First-principles data

r2SCAN+rVV10 gives SiMe3Cl adsorbed on hydroxylated monoclinic HfO2(-111), with 2.3 terminal OH, 2.3 bridging OH and 2.3 H2O per nm² (associative (non-dissociative) adsorption at 0.76 nm⁻²) a shortest Cl-Hf bond length between adsorbate and surface of 3.06 Å, a min. d(H···Cl), H-bond with surface O-H as the donor of 2.56 Å, a largest-magnitude change in Si-Cl bond length on adsorption (signed) of 0.042 Å and a largest-magnitude change in Si-C bond length on adsorption (signed) of -0.012 Å.